SrSiO3 in Pna21, (010) surface, 22.5 Å film by HSE12s → electron affinity (EA) 1.2 eV
Cu2ZnSiSSe3 in Cm, (010) surface, 15.4 Å film by LDA → electron affinity (EA) 4.6 eV
ordered Hg0.6Zn0.4Te in Imm2, (100) face, 8.9 Å slab by PBEsol → electron affinity (EA) 4.0 eV
1T-HfS2 in P-3m1, sheet, 3 layers by LDA → electron affinity (EA) 5.5 eV
Mo2STe3 in C2/m, sheet, 1 layer by HLE17 (remark: doubtful) → electron affinity (EA) 5.5 eV
RbO2F2 in C2/m, (010) face, 8.8 Å slab by PBEsol → electron affinity (EA) 5.3 eV
GaAl3N2P2 in Cm, (010) face, 8.6 Å slab by LDA → electron affinity (EA) 4.0 eV
Mg6SSe5 in C2/m, (010) face, 5.7 Å slab by SCAN → electron affinity (EA) 4.1 eV
KAg2PSe4 in I-42m, (100) face, 3.4 Å slab by MS0 → electron affinity (EA) 3.1 eV
Mo4AlS8 in I-4m2, (001) face, 4.8 Å slab by r²SCAN+D3(BJ) → electron affinity (EA) 4.7 eV
lead(IV) sulfide in Pnnm, (010) face, 10.5 Å slab by WC → electron affinity (EA) 3.6 eV
Na4InBr5, (100)-oriented film, roughly 14 Å in thickness, a {310} face of the cubic parent, outermost sodium substituted with potassium by PBEsol → electron affinity (EA) 1.5 eV
Cu2HgGeSe2Te2 in Fmm2, (110) surface, 6.0 Å film by HSE06 → electron affinity (EA) 4.4 eV
RbSbF3Br in P-1, (010) surface, 20.4 Å film by r2SCAN → electron affinity (EA) 1.9 eV
Ga3PAs2 in C2221, (110) face, 15.9 Å slab by HISS+SOC → electron affinity (EA) 3.7 eV
BaSiTe3 in P-1, (010) surface, 7.7 Å film by LDA → electron affinity (EA) 4.0 eV